Relaxed structures from a DFT study of these cases:
- interstitial O in AuAl (P21/m)
- interstitial O next to a vacancy of Al in AuAl (P21/m)
- off-center O on Au's site in AuAl (P21/m)
- O at a vacancy of Au near Au on Al's site in AuAl (P21/m)

They can include metastable forms and reference structures, such as a clean host or a free molecule. Learned potentials proposed many of the starting structures, and made any amorphous part.

A periodic cell (Al120Au120O), relaxed in r2SCAN:
241
Lattice="-5.8495 10.2845 -12.6805 5.8495 10.2845 12.6805 12.8921 10.2845 -6.3193" pbc="T T T"
Al 7.489 21.407 -17.862
Au 1.781 16.299 -15.809
Au 5.732 18.004 -15.844
Au 8.108 19.712 -15.804
Al 3.361 18.015 -14.698
Al 6.357 16.279 -13.809
Al 6.365 19.712 -13.793
Au 2.431 16.288 -12.781
Au 8.772 16.28 -12.779
Au 8.776 19.712 -12.775
Au 8.772 23.144 -12.779
Au -1.488 14.555 -12.561
Au 4.817 14.581 -12.554
Au 4.85 17.995 -12.561
Al 0.919 14.543 -11.548
Al 7.214 14.589 -11.526
Al 7.264 18.002 -11.53
Al 7.264 21.421 -11.53
Al -2.402 12.854 -10.618
Al 3.882 12.864 -10.63
Al 3.925 16.262 -10.641
Al 10.268 16.273 -10.631
Al 3.96 19.712 -10.623
Al 10.223 19.712 -10.602
Al 10.268 23.151 -10.631
Al 10.199 26.538 -10.594
Au -0.823 11.13 -9.517
Au 5.497 11.169 -9.521
Au 1.539 12.867 -9.464
Au 7.862 12.86 -9.452
Au 5.489 14.546 -9.506
Au -0.835 14.577 -9.51
Au 1.525 16.244 -9.515
Au 7.893 16.263 -9.512
Au 5.522 17.979 -9.518
Au 5.522 21.445 -9.518
Au 7.893 23.161 -9.512
Au 7.862 19.712 -9.446
Al -3.19 7.717 -8.378
Al -3.19 11.138 -8.378
Al 3.133 11.144 -8.373
Al 9.445 11.129 -8.369
Al 9.48 14.565 -8.364
Al 3.178 17.852 -8.439
Al 9.456 17.981 -8.37
Al 9.456 21.443 -8.37
Al 9.48 24.859 -8.364
Al 3.121 14.595 -8.336
Al -0.198 9.427 -7.472
Al 6.119 9.427 -7.49
Al -0.222 12.858 -7.462
Al 6.2 16.214 -7.498
Al -0.182 16.322 -7.451
Al 6.2 23.21 -7.498
Al 6.089 12.865 -7.434
Al 6.075 19.712 -7.42
Au 2.856 19.712 -6.82
Au 2.208 12.865 -6.457
Au 8.537 19.712 -6.456
Au 2.198 9.427 -6.439
Au 8.522 9.427 -6.441
Au 8.521 12.846 -6.443
Au 8.577 16.248 -6.444
Au 2.168 16.412 -6.36
Au 8.577 23.176 -6.444
Au -1.721 7.728 -6.217
Au 4.596 7.745 -6.212
Au -1.721 11.127 -6.217
Au 4.596 11.11 -6.212
Au 10.929 11.135 -6.214
Au 10.946 14.539 -6.202
Au -1.713 14.595 -6.227
Au 4.592 14.616 -6.188
Au 4.738 17.808 -6.178
Au 10.936 17.991 -6.213
Au 10.936 21.433 -6.213
Au 4.738 21.616 -6.178
Au 10.946 24.885 -6.202
Au 10.929 28.289 -6.214
Al 0.693 7.704 -5.196
Al 7.006 7.714 -5.194
Al 7.006 11.141 -5.194
Al 0.693 11.151 -5.196
Al 0.709 14.574 -5.201
Al 7.028 14.566 -5.173
Al 13.35 14.564 -5.191
Al 7.089 17.975 -5.179
Al 13.345 17.99 -5.187
Al 0.604 18.144 -5.211
Al 7.089 21.449 -5.179
Al 13.345 21.433 -5.187
Al 7.028 24.858 -5.173
Al 13.35 24.86 -5.191
Al 13.338 28.301 -5.181
Al 3.661 5.996 -4.305
Al 3.675 9.427 -4.271
Al 9.992 9.427 -4.283
Al 9.987 12.833 -4.284
Al 3.661 12.858 -4.305
Al 10.012 16.278 -4.275
Al 3.626 19.712 -4.341
Al 10.001 19.712 -4.296
Al 10.012 23.146 -4.275
Al 9.987 26.59 -4.284
Al 3.705 16.293 -4.232
Au -1.047 4.269 -3.196
Au -1.068 7.718 -3.185
Au 5.252 7.694 -3.18
Au -1.068 11.137 -3.185
Au 11.581 11.135 -3.163
Au 5.252 11.161 -3.18
Au 5.266 14.54 -3.167
Au 11.584 14.545 -3.186
Au -1.047 14.586 -3.196
Au 1.321 16.296 -3.157
Au -1.078 17.997 -3.198
Au 11.593 18.004 -3.181
Au 5.271 18.061 -3.178
Au 5.271 21.363 -3.178
Au 11.593 21.419 -3.181
Au 11.584 24.879 -3.186
Au 1.302 6.006 -3.141
Au 1.305 9.427 -3.148
Au 7.618 9.427 -3.148
Au 1.302 12.848 -3.141
Au 7.631 12.84 -3.129
Au 13.962 12.841 -3.145
Au 7.634 16.291 -3.131
Au 13.943 16.264 -3.142
Au 1.335 19.712 -3.101
Au 7.657 19.712 -3.128
Au 13.96 19.712 -3.13
Au 7.634 23.133 -3.131
Au 13.943 23.159 -3.142
Au 13.962 26.583 -3.145
Al 2.885 4.282 -2.037
Al 2.895 7.715 -2.034
Al 2.895 11.14 -2.034
Al 9.21 11.124 -2.018
Al 2.885 14.573 -2.037
Al 9.218 14.557 -2.04
Al 2.922 17.995 -2.021
Al 9.238 18.002 -2.028
Al 2.922 21.429 -2.021
Al 9.238 21.421 -2.028
Al 9.218 24.867 -2.04
Al -0.434 2.552 -1.147
Al -0.454 5.984 -1.139
Al 5.868 6.009 -1.109
Al -0.45 9.427 -1.134
Al 5.883 9.427 -1.137
Al 5.868 12.846 -1.109
Al -0.454 12.871 -1.139
Al 12.207 12.86 -1.128
Al -0.434 16.303 -1.147
Al 5.872 16.296 -1.147
Al 12.167 16.268 -1.137
Al 5.887 19.712 -1.1
Al 12.189 19.712 -1.12
Al 5.872 23.128 -1.147
Al 12.167 23.156 -1.137
Au 1.969 2.558 -0.095
Au 1.969 5.997 -0.121
Au 1.959 9.427 -0.111
Au 8.296 9.427 -0.069
Au 1.969 12.857 -0.121
Au 8.28 12.851 -0.1
Au 14.548 16.205 -0.109
Au 1.969 16.297 -0.095
Au 8.29 16.286 -0.129
Au 1.972 19.712 -0.138
Au 8.297 19.712 -0.087
Au 14.596 19.712 -0.106
Au 8.29 23.138 -0.129
Au 14.548 23.219 -0.109
Au 4.363 7.731 0.132
Au 4.363 11.124 0.132
Au 10.7 11.145 0.119
Au 4.361 14.584 0.12
Au 10.667 14.558 0.126
Au 4.376 17.987 0.147
Au 10.689 17.995 0.141
Au 4.376 21.437 0.147
Au 10.689 21.429 0.141
Al 6.769 14.596 1.132
Al 13.111 17.972 1.145
Al 13.111 21.452 1.145
Al 6.775 7.719 1.152
Al 6.775 11.136 1.152
Al 13.064 14.55 1.155
Al 6.793 17.984 1.158
Al 6.793 21.44 1.158
Al 3.427 5.992 2.038
Al 3.427 12.863 2.038
Al 9.774 12.877 2.04
Al 3.424 19.712 2.038
Al 16.079 19.712 2.032
Al 3.429 9.427 2.056
Al 3.448 16.285 2.062
Al 9.731 16.276 2.051
Al 9.779 19.712 2.07
Al 16.048 23.171 2.086
Au 5.031 7.702 3.156
Au 7.431 9.427 3.195
Au 5.031 11.153 3.156
Au 7.375 12.895 3.166
Au 5.014 14.562 3.171
Au 11.338 14.594 3.175
Au 7.389 16.272 3.216
Au 13.711 16.279 3.229
Au 5.027 18.009 3.163
Au 11.347 17.97 3.16
Au 7.403 19.712 3.198
Au 13.708 19.712 3.184
Al 9.027 11.287 4.242
Al 2.651 4.274 4.293
Al 2.623 7.684 4.286
Al 2.623 11.171 4.286
Al 8.971 14.545 4.344
Al 2.651 14.581 4.293
Al 8.983 17.995 4.307
Al 15.295 18.01 4.311
Al 5.285 9.427 5.121
Al 5.667 12.818 5.229
Al 5.627 16.281 5.219
Al 11.938 16.274 5.246
Au 8.057 16.275 6.223
Au 14.371 16.294 6.237
Au 8.017 12.728 6.32
Au 3.983 7.567 6.474
O 6.416 9.427 6.527
Au 3.983 11.288 6.474
Au 4.137 14.545 6.454
Au 10.442 14.523 6.492
Al 6.454 10.995 7.47
Al 6.559 14.565 7.48
Al 9.555 12.847 8.449
Au 4.772 11.143 9.483
Au 7.171 12.843 9.523
Au 11.116 14.6 9.514
Al 5.396 9.427 11.534

A periodic cell (Al120Au120O), relaxed in r2SCAN:
241
Lattice="-5.8495 10.2845 -12.6805 5.8495 10.2845 12.6805 12.8921 10.2845 -6.3193" pbc="T T T"
Al 7.522 21.413 -17.848
Au 1.791 16.298 -15.795
Au 5.77 17.95 -15.831
Au 8.116 19.712 -15.783
Al 3.394 17.982 -14.695
Al 6.377 16.268 -13.786
Al 6.349 19.712 -13.791
Au 8.777 16.258 -12.761
Au 8.774 19.712 -12.786
Au 8.777 23.166 -12.761
Au 2.441 16.294 -12.747
Au 4.837 14.586 -12.545
Au 4.857 17.98 -12.534
Al 7.255 14.545 -11.491
Al 0.927 14.56 -11.536
Al 7.275 17.998 -11.526
Al 7.275 21.426 -11.526
Al 3.786 12.928 -10.663
Al -2.408 12.864 -10.63
Al 3.948 16.275 -10.597
Al 10.252 16.266 -10.602
Al 3.892 19.712 -10.64
Al 10.225 19.712 -10.622
Al 10.252 23.158 -10.602
Al 10.177 26.605 -10.599
Au -0.837 11.143 -9.527
Au 5.339 11.33 -9.471
Au 1.485 12.899 -9.463
Au 5.504 14.514 -9.501
Au -0.837 14.61 -9.53
Au 1.551 16.315 -9.498
Au 7.863 16.274 -9.483
Au 5.509 18.032 -9.522
Au 7.879 19.712 -9.463
Au 5.509 21.391 -9.522
Au 7.863 23.15 -9.483
Au 7.886 12.725 -9.406
Al -3.194 7.697 -8.375
Al -3.194 11.157 -8.375
Al 3.034 11.153 -8.371
Al 3.12 14.584 -8.366
Al 9.426 14.555 -8.364
Al 3.154 17.997 -8.368
Al 9.46 17.99 -8.37
Al 9.46 21.434 -8.37
Al 9.426 24.869 -8.364
Al -0.221 9.427 -7.476
Al 6.238 9.427 -7.514
Al -0.244 12.876 -7.458
Al -0.19 16.283 -7.481
Al 6.121 16.285 -7.489
Al 6.121 23.138 -7.489
Al 6.099 12.858 -7.411
Al 6.096 19.712 -7.446
Au 8.537 12.828 -6.452
Au 2.197 12.863 -6.453
Au 2.215 19.712 -6.46
Au 8.521 19.712 -6.454
Au 2.173 9.427 -6.428
Au 2.216 16.273 -6.443
Au 8.53 16.293 -6.446
Au 8.53 23.131 -6.446
Au 4.6 7.786 -6.26
Au 4.6 11.069 -6.26
Au -1.733 7.71 -6.216
Au 8.49 9.427 -6.233
Au -1.733 11.145 -6.216
Au 10.948 11.098 -6.179
Au -1.721 14.599 -6.201
Au 4.608 14.593 -6.211
Au 10.926 14.577 -6.22
Au 4.606 17.969 -6.198
Au 10.927 17.992 -6.208
Au 10.927 21.432 -6.208
Au 4.606 21.454 -6.198
Au 10.926 24.846 -6.22
Au 10.948 28.326 -6.179
Al 0.676 7.699 -5.203
Al 6.971 7.666 -5.167
Al 0.676 11.156 -5.203
Al 6.971 11.189 -5.167
Al 0.684 14.578 -5.192
Al 7.039 14.56 -5.2
Al 13.35 14.589 -5.188
Al 0.735 17.979 -5.198
Al 7.018 17.997 -5.186
Al 13.333 18.02 -5.17
Al 7.018 21.427 -5.186
Al 13.333 21.404 -5.17
Al 13.35 24.835 -5.188
Al 7.039 24.864 -5.2
Al 13.372 28.295 -5.167
Al 3.679 6.032 -4.326
Al 3.691 9.427 -4.282
Al 3.679 12.823 -4.326
Al 9.991 12.843 -4.299
Al 3.705 16.253 -4.267
Al 10 16.277 -4.284
Al 3.672 19.712 -4.297
Al 9.975 19.712 -4.294
Al 10 23.147 -4.284
Al 9.991 26.581 -4.299
Al 10.095 9.427 -4.197
Au -1.085 4.245 -3.174
Au 1.3 5.994 -3.158
Au -1.069 7.726 -3.19
Au 5.262 7.708 -3.152
Au 1.307 9.427 -3.165
Au 7.67 9.427 -3.179
Au -1.069 11.129 -3.19
Au 5.262 11.147 -3.152
Au 11.619 11.189 -3.151
Au 1.3 12.861 -3.158
Au 5.283 14.517 -3.193
Au -1.085 14.61 -3.174
Au 11.588 14.552 -3.191
Au -0.941 17.831 -3.19
Au 5.261 18.005 -3.179
Au 11.566 18.007 -3.179
Au 1.315 19.712 -3.15
Au 5.261 21.419 -3.179
Au 11.566 21.417 -3.179
Au 11.588 24.872 -3.191
Au 7.64 12.842 -3.115
Au 13.974 12.87 -3.133
Au 1.382 16.185 -3.122
Au 7.63 16.266 -3.149
Au 13.954 16.3 -3.139
Au 7.615 19.712 -3.133
Au 13.932 19.712 -3.061
Au 13.954 23.124 -3.139
Au 7.63 23.158 -3.149
Au 13.974 26.554 -3.133
Al 2.949 4.352 -2.018
Al 2.883 7.712 -2.045
Al 2.883 11.142 -2.045
Al 9.244 11.157 -2.014
Al 2.949 14.502 -2.018
Al 9.232 14.549 -2.036
Al 2.889 17.983 -2.045
Al 9.202 18.005 -2.045
Al 2.889 21.441 -2.045
Al 9.202 21.419 -2.045
Al 9.232 24.875 -2.036
Al -0.448 6.002 -1.152
Al 5.909 9.427 -1.156
Al -0.448 12.853 -1.152
Al 5.844 16.26 -1.153
Al 12.175 16.259 -1.153
Al -0.414 19.712 -1.165
Al 5.844 23.164 -1.153
Al 12.175 23.165 -1.153
Al -0.44 2.568 -1.094
Al 5.886 6.002 -1.098
Al -0.454 9.427 -1.138
Al 5.886 12.853 -1.098
Al 12.227 12.871 -1.105
Al -0.44 16.287 -1.094
Al 5.881 19.712 -1.111
Al 12.171 19.712 -1.082
Au 14.627 16.229 -0.153
Au 8.27 16.268 -0.171
Au 8.27 23.156 -0.171
Au 14.627 23.195 -0.153
Au 1.971 2.578 -0.106
Au 1.962 6.028 -0.106
Au 1.956 9.427 -0.122
Au 8.316 9.427 -0.14
Au 1.962 12.827 -0.106
Au 8.291 12.845 -0.066
Au 1.971 16.277 -0.106
Au 1.984 19.712 -0.122
Au 8.289 19.712 -0.07
Au 4.373 7.742 0.115
Au 4.373 11.113 0.115
Au 10.706 11.16 0.147
Au 10.687 14.553 0.136
Au 4.365 17.991 0.118
Au 10.659 17.971 0.121
Au 14.59 19.712 0.054
Au 4.365 21.433 0.118
Au 10.659 21.453 0.121
Au 4.359 4.304 0.153
Au 4.359 14.551 0.153
Al 6.777 14.579 1.144
Al 13.053 17.813 1.085
Al 6.776 17.961 1.138
Al 6.776 21.462 1.138
Al 13.053 21.611 1.085
Al 6.779 7.752 1.153
Al 6.779 11.103 1.153
Al 13.105 14.595 1.19
Al 9.636 16.211 2.017
Al 3.43 19.712 2.049
Al 16.421 19.712 2.029
Al 3.432 6.046 2.055
Al 3.389 9.427 2.058
Al 3.432 12.809 2.055
Al 9.798 12.865 2.083
Al 3.441 16.275 2.05
Al 9.8 19.712 2.089
Al 16.026 23.103 2.082
Au 13.09 19.712 2.735
Au 5.01 7.748 3.173
Au 7.401 9.427 3.218
Au 5.01 11.107 3.173
Au 7.4 12.825 3.183
Au 5.012 14.529 3.151
Au 11.353 14.626 3.179
Au 7.334 16.241 3.218
Au 11.188 17.81 3.21
Au 5.012 17.996 3.153
Au 7.368 19.712 3.161
Au 13.735 16.415 3.275
O 15.388 19.712 3.516
Al 2.672 4.289 4.28
Al 2.637 7.74 4.343
Al 2.637 11.115 4.343
Al 9.004 11.142 4.312
Al 2.672 14.566 4.28
Al 8.97 14.556 4.314
Al 8.883 17.986 4.309
Al 15.374 18.109 4.36
Al 15.374 21.315 4.36
Al 5.632 9.427 5.239
Al 5.66 12.857 5.2
Al 5.605 16.263 5.222
Al 11.948 16.281 5.269
Au 8.065 12.866 6.237
Au 8.047 16.276 6.228
Au 14.386 16.312 6.229
Au 4.126 7.678 6.473
Au 4.126 11.177 6.473
Au 4.129 14.54 6.48
Au 10.458 14.546 6.469
Al 6.585 11.16 7.482
Al 6.534 14.562 7.489
Al 9.555 12.886 8.413
Au 4.908 11.308 9.491
Au 11.133 14.622 9.488
Au 7.232 12.955 9.559

A periodic cell (Al119Au120O), relaxed in r2SCAN:
240
Lattice="-5.8495 10.2845 -12.6805 5.8495 10.2845 12.6805 12.8921 10.2845 -6.3193" pbc="T T T"
Al 7.515 21.23 -17.941
Au 8.152 19.712 -15.9
Au 1.788 16.285 -15.795
Au 5.775 17.943 -15.836
Al 3.382 17.976 -14.689
Al 6.368 19.712 -13.851
Al 6.402 16.278 -13.797
Au 8.786 19.712 -12.865
Au 2.446 16.288 -12.735
Au 8.782 16.27 -12.738
Au 8.782 23.154 -12.738
Au 4.867 17.993 -12.552
Au -1.503 14.573 -12.517
Au 4.856 14.597 -12.545
Al 7.272 14.538 -11.494
Al 0.926 14.55 -11.532
Al 7.281 18.033 -11.536
Al 7.281 21.391 -11.536
Al 3.808 12.914 -10.667
Al 10.2 19.712 -10.654
Al -2.391 12.824 -10.642
Al 3.967 16.281 -10.599
Al 10.28 16.267 -10.588
Al 3.895 19.712 -10.645
Al 10.28 23.157 -10.588
Al 10.178 26.605 -10.614
Au -0.83 11.107 -9.528
Au 5.359 11.312 -9.47
Au 1.498 12.887 -9.471
Au 5.522 14.507 -9.516
Au -0.833 14.594 -9.528
Au 1.562 16.313 -9.502
Au 7.874 16.284 -9.502
Au 5.511 18.04 -9.518
Au 7.877 19.712 -9.456
Au 5.511 21.384 -9.518
Au 7.874 23.14 -9.502
Au 7.909 12.692 -9.387
Al -3.18 7.694 -8.39
Al -3.18 11.161 -8.39
Al 3.049 11.154 -8.367
Al 3.135 14.575 -8.377
Al 9.422 14.554 -8.378
Al 3.153 18.008 -8.356
Al 9.468 18 -8.372
Al 9.468 21.424 -8.372
Al 9.422 24.87 -8.378
Al -0.219 9.427 -7.465
Al 6.236 9.427 -7.504
Al -0.229 12.872 -7.469
Al -0.196 16.278 -7.489
Al 6.13 16.28 -7.503
Al 6.13 23.144 -7.503
Al 6.074 12.87 -7.415
Al 6.102 19.712 -7.426
Au 2.216 16.265 -6.463
Au 8.541 16.294 -6.459
Au 8.541 23.13 -6.459
Au 2.177 9.427 -6.424
Au 2.202 12.873 -6.446
Au 8.485 12.88 -6.448
Au 2.221 19.712 -6.406
Au 8.526 19.712 -6.444
Au 4.594 7.78 -6.25
Au 4.594 11.075 -6.25
Au -1.724 7.698 -6.215
Au 8.477 9.427 -6.214
Au -1.724 11.157 -6.215
Au 10.94 14.548 -6.243
Au -1.717 14.584 -6.21
Au 4.6 14.612 -6.202
Au 4.616 17.957 -6.198
Au 10.93 17.996 -6.207
Au 10.93 21.428 -6.207
Au 4.616 21.466 -6.198
Au 10.94 24.876 -6.243
Au 10.836 11.185 -6.057
Au 10.836 28.239 -6.057
Al 13.365 28.478 -5.261
Al 0.685 7.694 -5.202
Al 6.968 7.66 -5.168
Al 0.685 11.161 -5.202
Al 6.968 11.195 -5.168
Al 13.359 14.544 -5.212
Al 0.683 14.586 -5.182
Al 7.017 14.595 -5.192
Al 0.727 17.948 -5.22
Al 7.027 17.983 -5.178
Al 13.334 18.012 -5.175
Al 7.027 21.441 -5.178
Al 13.334 21.412 -5.175
Al 7.017 24.829 -5.192
Al 13.359 24.88 -5.212
Al 3.681 6.016 -4.311
Al 3.696 9.427 -4.275
Al 3.681 12.838 -4.311
Al 9.979 12.885 -4.28
Al 3.682 16.265 -4.255
Al 10.008 16.264 -4.298
Al 3.751 19.712 -4.285
Al 9.987 19.712 -4.284
Al 10.008 23.16 -4.298
Al 9.979 26.539 -4.28
Al 10.074 9.427 -4.175
Au -1.083 4.234 -3.159
Au 1.297 5.992 -3.154
Au -1.066 7.754 -3.195
Au 1.319 9.427 -3.161
Au 7.662 9.427 -3.159
Au -1.066 11.101 -3.195
Au 11.625 11.196 -3.156
Au 1.297 12.863 -3.154
Au 13.981 12.859 -3.164
Au 5.276 14.537 -3.175
Au -1.083 14.621 -3.159
Au 11.607 14.558 -3.195
Au -0.929 17.802 -3.229
Au 5.27 17.973 -3.163
Au 11.571 17.994 -3.178
Au 1.399 19.712 -3.236
Au 11.571 21.43 -3.178
Au 5.27 21.451 -3.163
Au 11.607 24.866 -3.195
Au 13.981 26.565 -3.164
Au 5.264 7.706 -3.149
Au 5.264 11.149 -3.149
Au 7.638 12.854 -3.114
Au 1.388 16.194 -3.108
Au 7.642 16.254 -3.139
Au 13.963 16.296 -3.145
Au 7.618 19.712 -3.135
Au 13.932 19.712 -3.08
Au 13.963 23.128 -3.145
Au 7.642 23.17 -3.139
Al 2.931 4.331 -1.994
Al 2.881 7.702 -2.039
Al 2.881 11.153 -2.039
Al 9.231 11.164 -2.009
Al 2.931 14.524 -1.994
Al 9.247 14.553 -2.022
Al 2.851 18.042 -1.993
Al 9.207 18.002 -2.047
Al 2.851 21.382 -1.993
Al 9.207 21.422 -2.047
Al 9.247 24.871 -2.022
Al -0.449 5.999 -1.152
Al -0.449 12.856 -1.152
Al 12.184 16.259 -1.151
Al 12.184 23.165 -1.151
Al -0.445 2.468 -1.093
Al 5.889 5.985 -1.099
Al -0.447 9.427 -1.135
Al 5.894 9.427 -1.144
Al 5.889 12.87 -1.099
Al 12.252 12.862 -1.117
Al 5.84 16.277 -1.128
Al -0.445 16.387 -1.093
Al 5.877 19.712 -1.124
Al 12.201 19.712 -1.087
Al 5.84 23.147 -1.128
Au -0.152 19.712 -0.942
Au 14.636 16.229 -0.163
Au 8.282 16.272 -0.164
Au 8.282 23.152 -0.164
Au 14.636 23.195 -0.163
Au 1.953 2.449 -0.069
Au 1.96 6.009 -0.092
Au 1.963 9.427 -0.117
Au 8.305 9.427 -0.128
Au 1.96 12.846 -0.092
Au 8.296 12.851 -0.055
Au 1.953 16.406 -0.069
Au 8.292 19.712 -0.079
Au 4.371 7.719 0.113
Au 4.371 11.136 0.113
Au 10.716 11.147 0.129
Au 10.705 14.543 0.136
Au 10.675 17.982 0.117
Au 4.328 18.06 0.119
Au 14.61 19.712 0.077
Au 4.328 21.364 0.119
Au 10.675 21.442 0.117
Au 4.346 14.567 0.164
Al 6.776 14.589 1.148
Al 13.07 17.82 1.093
Al 6.774 17.974 1.134
Al 6.774 21.45 1.134
Al 13.07 21.604 1.093
Al 6.774 7.74 1.151
Al 6.774 11.115 1.151
Al 13.122 14.602 1.186
Al 3.401 19.712 1.939
Al 3.4 9.427 2.05
Al 9.657 16.226 2.013
Al 3.459 16.315 2.039
Al 3.439 6.035 2.063
Al 3.439 12.82 2.063
Al 9.816 12.859 2.082
Al 9.801 19.712 2.084
Al 16.466 19.712 2.071
Al 16.027 23.103 2.067
Au 13.144 19.712 2.761
Au 5.015 7.744 3.168
Au 7.404 9.427 3.216
Au 5.015 11.111 3.168
Au 7.411 12.827 3.179
Au 5.017 14.545 3.152
Au 11.372 14.633 3.165
Au 7.347 16.253 3.21
Au 11.208 17.828 3.21
Au 5.02 18.032 3.152
Au 7.387 19.712 3.167
Au 13.758 16.448 3.294
O 15.436 19.712 3.57
Al 2.665 4.262 4.272
Al 2.634 7.748 4.335
Al 2.634 11.107 4.335
Al 9.002 11.131 4.325
Al 2.665 14.593 4.272
Al 8.985 14.565 4.304
Al 8.898 17.985 4.314
Al 15.466 18.097 4.388
Al 15.466 21.327 4.388
Al 5.645 9.427 5.228
Al 5.653 12.861 5.192
Al 5.62 16.268 5.212
Al 11.923 16.269 5.266
Au 8.065 12.875 6.218
Au 8.052 16.266 6.234
Au 14.335 16.259 6.233
Au 4.125 7.692 6.457
Au 4.125 11.163 6.457
Au 10.45 14.527 6.478
Au 4.132 14.555 6.47
Al 6.576 11.191 7.46
Al 6.533 14.554 7.498
Al 9.531 12.875 8.426
Au 4.92 11.337 9.451
Au 11.125 14.603 9.506
Au 7.238 12.945 9.573
